First-principles data

bare molybdenum(110), reaction Mo(MeCp)(CO)2(NO) → O* + C8H7MoNO2* (Mo(MeCp)(CO)2(NO) = dicarbonyl(methylcyclopentadienyl)(nitrosyl)molybdenum) at a full inhibitor layer of bis(dimethylamino)dimethylsilane (bound by SiMe2(NMe2)2 → SiC6H17N2* + ½ H2; 2.0 per nm²), surface cell area 1.54 nm², p = 10 Pa | transition-state theory on optB88-vdW//r2SCAN+rVV10 (remark: not checked against measurements; from a constrained structure, not a true saddle; the inhibitors move aside, over an unknown barrier; the top may be a constrained point on the way into the layer; with estimated vibrations) | Arrhenius activation energy at 250 °C, relative to the adsorbed state: 0.47 eV | log k (base 10, k in s⁻¹) for the surface reaction from the adsorbed state at 250 °C: 7.5 | log10 of the probability of reaction per gas-surface collision at 250 °C: -3.2
OH-terminated amorphous SiO2 (4.1 OH nm⁻²), reaction O-H* + Ta(NMe2)5 → O-Ta(NMe2)4* + HNMe2 (Ta(NMe2)5 = pentakis(dimethylamido)tantalum) at a full inhibitor layer of bis(dimethylamino)dimethylsilane (bound by SiMe2(NMe2)2 + H* → SiC4H12N* + C2H7N; 2.1 per nm²), surface cell area 1.45 nm², p = 10 Pa | transition-state theory on HSE06-D3(BJ)//r2SCAN+rVV10 (remark: not checked against measurements; an unconfirmed saddle; one patch of a glass that a learned potential made; the slab has a lower form; with estimated vibrations) | Arrhenius activation energy at 250 °C, relative to the adsorbed state: 1.50 eV | log k (base 10, k in s⁻¹) for the surface reaction from the adsorbed state at 250 °C: -4.5 | log10 k_r (reverse reaction, k_r in s⁻¹) at 250 °C: 9.8 | log10 of the probability of reaction per gas-surface collision at 250 °C: -16.8
amorphous Si3N4 with 4.3 NH2 and 4.3 NH per nm², reaction Mo(CO)6 → Mo(CO)5* + CO at a full inhibitor layer of butanal (bound by butanal → C4H8O*; 0.9 per nm²), 1.16 nm² cell, gas at 10 Pa | transition-state theory on optB88-vdW//r2SCAN+rVV10 (remark: not checked against measurements; its edge-sharing tetrahedra may be unusually reactive; one patch of a glass that a learned potential made; the slab has a lower form; with estimated vibrations) | Arrhenius activation energy at 250 °C, relative to the adsorbed state: 1.08 eV | log k (base 10, k in s⁻¹) for the surface reaction from the adsorbed state at 250 °C: 1.8 | log10 k_r (reverse reaction, k_r in s⁻¹) at 250 °C: 6.1 | log10 of the probability of reaction per gas-surface collision at 250 °C: -8.5
OH-terminated amorphous Ta2O5 (4.7 OH nm⁻²), reaction Ru(tmm)(CO)3 → Ru(tmm)(CO)2* + CO (Ru(tmm)(CO)3 = tricarbonyl(trimethylenemethane)ruthenium) at a full inhibitor layer of butanethiol (bound by BuSH + OH* → C4H9S* + H2O; 3.1 per nm²), surface cell area 1.27 nm², p = 10 Pa | transition-state theory on r2SCAN+rVV10 (remark: not checked against measurements; from a constrained structure, not a true saddle; one patch of a glass that a learned potential made; the slab has a lower form; with estimated vibrations) | Arrhenius activation energy at 250 °C, relative to the adsorbed state: 1.74 eV | log10 of the prefactor of the reaction from the adsorbed state in s⁻¹ at 250 °C: 12.8 | log k (base 10, k in s⁻¹) for the surface reaction from the adsorbed state at 250 °C: -3.9 | log10 k_r (reverse reaction, k_r in s⁻¹) at 250 °C: 12.0 | log10 of the probability of reaction per gas-surface collision at 250 °C: -15.9
bare amorphous Al2O3, reaction MoO2Cl2 → MoO2Cl* + Cl* at a full inhibitor layer of (dimethylamino)trimethylsilane (bound by SiMe3(NMe2) → SiC4H12N* + CH3*; 0.9 per nm²), 1.11 nm² cell, gas at 10 Pa | transition-state theory on optB88-vdW//r2SCAN+rVV10 (remark: not checked against measurements; one patch of a glass that a learned potential made; with estimated vibrations) | Arrhenius activation energy at 400 °C, relative to the adsorbed state: 1.32 eV | log k (base 10, k in s⁻¹) for the surface reaction from the adsorbed state at 400 °C: 3.3 | log10 k_r (reverse reaction, k_r in s⁻¹) at 400 °C: 7.8 | log10 of the forward rate per site in s⁻¹ at 400 °C, ignoring the reverse reaction: 1.3
clean TiN(100), reaction [C2H3O2]* + HfCl4 → Cl* + [C2H3O2]HfCl3* at a full inhibitor layer of acetic acid (bound by AcOH → C2H3O2* + ½ H2; 5.6 per nm²), surface cell area 1.78 nm², p = 10 Pa | transition-state theory on rev-vdW-DF2//r2SCAN+rVV10 (remark: not checked against measurements; from a constrained structure, not a true saddle; with estimated vibrations) | Arrhenius activation energy at 250 °C, relative to the adsorbed state: 1.44 eV | log k (base 10, k in s⁻¹) for the surface reaction from the adsorbed state at 250 °C: -2.3 | log10 of the probability of reaction per gas-surface collision at 250 °C: -17.1
amorphous MoO3 with an OH density of 4.1 nm⁻², as a model of native Mo oxide, reaction O-H* + MoCl5 → O-MoCl4* + HCl at a full inhibitor layer of ethanol (bound by EtOH + OH* → C2H5O* + H2O; 3.4 per nm²), less one molecule per cell,, surface cell area 1.46 nm², p = 10 Pa | transition-state theory on rev-vdW-DF2//r2SCAN+rVV10 (remark: not checked against measurements; a structure isn't fully relaxed; from a constrained structure, not a true saddle; its electronic state is in doubt; one patch of a glass that a learned potential made; the top may be a constrained point on the way into the layer; with estimated vibrations) | Arrhenius activation energy at 400 °C, relative to the adsorbed state: 0.58 eV | log k (base 10, k in s⁻¹) for the surface reaction from the adsorbed state at 400 °C: 9.6 | log10 of the probability of reaction per gas-surface collision at 400 °C: -0.2
OH-terminated amorphous HfO2 (6.7 OH nm⁻²), reaction O-H* + HfCp(NMe2)3 → O-Hf(C5H5)(NMe2)2* + HNMe2 (HfCp(NMe2)3 = (cyclopentadienyl)tris(dimethylamido)hafnium) at a full inhibitor layer of benzenethiol (bound by PhSH + OH* → C6H5S* + H2O; 4.2 per nm²), surface cell area 1.19 nm², p = 10 Pa | transition-state theory on r2SCAN+rVV10 (remark: not checked against measurements; a higher saddle may lie on the way; a surface atom is drawn up, over an unknown barrier; an unconfirmed saddle; one patch of a glass that a learned potential made; with estimated vibrations) | Arrhenius activation energy at 250 °C, relative to the adsorbed state: 3.19 eV | log10 of the prefactor of the reaction from the adsorbed state in s⁻¹ at 250 °C: 8.1 | log k (base 10, k in s⁻¹) for the surface reaction from the adsorbed state at 250 °C: -22.7 | log10 of the probability of reaction per gas-surface collision at 250 °C: -34.9
bare copper(111), reaction SiMe2(NMe2)2 → C6H17N2Si* + H* (by C-H scission; SiMe2(NMe2)2 = bis(dimethylamino)dimethylsilane), surface cell area 0.88 nm², p = 10 Pa | transition-state theory on rev-vdW-DF2//r2SCAN+rVV10 (remark: this method missed its lab check on sticking probabilities) | Arrhenius activation energy at 250 °C, relative to the adsorbed state: 0.79 eV | log k (base 10, k in s⁻¹) for the surface reaction from the adsorbed state at 250 °C: 7.3 | log10 k_r (reverse reaction, k_r in s⁻¹) at 250 °C: 11.8 | log10 of the probability of reaction per gas-surface collision at 250 °C: -5.9
bare tungsten(110), reaction HfCp(NMe2)3 → C11H22HfN3* + H* (by C-H scission; HfCp(NMe2)3 = (cyclopentadienyl)tris(dimethylamido)hafnium) at a full inhibitor layer of trimethoxy(propyl)silane (bound by Si(nPr)(OMe)3 → SiC5H13O2* + CH2O* + ½ H2; 2.0 per nm²), less one molecule per cell,, surface cell area 1.48 nm², p = 10 Pa | transition-state theory on rev-vdW-DF2//r2SCAN+rVV10 (remark: not checked against measurements; the reference layer relaxed to a lower form; with estimated vibrations) | Arrhenius activation energy at 250 °C, relative to the adsorbed state: 0.56 eV | log k (base 10, k in s⁻¹) for the surface reaction from the adsorbed state at 250 °C: 7.7 | log10 k_r (reverse reaction, k_r in s⁻¹) at 250 °C: 2.7 | log10 of the probability of reaction per gas-surface collision at 250 °C: -0.7
Cu2O(100) model of the Cu native oxide, with 5.6 bridging OH sites per nm², reaction CoCp(CO)2 → C7H4CoO2* + H* (by C-H scission; CoCp(CO)2 = dicarbonyl(cyclopentadienyl)cobalt), surface cell area 1.43 nm², p = 10 Pa | transition-state theory on optB88-vdW//r2SCAN+rVV10 (remark: r2SCAN+rVV10 missed its lab check on sticking probabilities; with estimated vibrations) | Arrhenius activation energy at 250 °C, relative to the adsorbed state: 1.25 eV | log k (base 10, k in s⁻¹) for the surface reaction from the adsorbed state at 250 °C: 0.4 | log10 k_r (reverse reaction, k_r in s⁻¹) at 250 °C: -0.1 | log10 of the forward rate per site in s⁻¹ at 250 °C, ignoring the reverse reaction: -5.6
bare ruthenium(0001), reaction PhNMe2 → C8H10N* + H* (by C-H scission; PhNMe2 = N,N-dimethylaniline), surface cell area 1.01 nm², p = 10 Pa | transition-state theory on r2SCAN+rVV10 (remark: this method missed its lab check on sticking probabilities) | Arrhenius activation energy at 250 °C, relative to the adsorbed state: 0.63 eV | log10 of the prefactor of the reaction from the adsorbed state in s⁻¹ at 250 °C: 12.9 | log k (base 10, k in s⁻¹) for the surface reaction from the adsorbed state at 250 °C: 6.8 | log10 k_r (reverse reaction, k_r in s⁻¹) at 250 °C: 3.6 | log10 of the probability of reaction per gas-surface collision at 250 °C: 0.0